According to DFT-HSE06, GeV3O9 (Cc) (remark: without scattering by spins) has a phonon thermal conductivity along a at 300 K from the BTE with HSE06 force constants of 2.20 W/(m K), a κ$_L$ along b at 300 K (BTE, HSE06) of 1.84 W/(m K), a c-axis lattice thermal conductivity at 300 K from the Boltzmann transport equation with HSE06 of 1.97 W/(m K), an isotopically pure mean κ$_L$ at 300 K (HSE06, BTE) of 2.06 W/(m K) and a lattice thermal conductivity (LTC) along the highest-LTC direction, HSE06-BTE, 300 K of 2.37 W/(m K).
At the DFT-r2SCAN level, orthorhombic LiScGeO$_4$ (Pnma, no. 62) shows a compression modulus of 104 GPa.
At the r²SCAN+rVV10 level, Zn4TeSe3 (I-42m) shows a V/N of 23.8 Å^3/atom.
According to G₀W₀@r²SCAN, tetragonal MgHfPd (P4/nmm, no. 129) has a G0W0 quasiparticle lifetime of electrons 2 eV above the Fermi level of 8.4 fs, an inelastic mean free path of electrons at 2 eV from one-shot GW of 2.4 nm, an inelastic mean free path of electrons at 5 eV from one-shot GW of 0.7 nm, a G0W0 quasiparticle lifetime of holes 2 eV below the Fermi level of 4.3 fs and a G0W0 hole inelastic mean free path at 2 eV of 2.4 nm.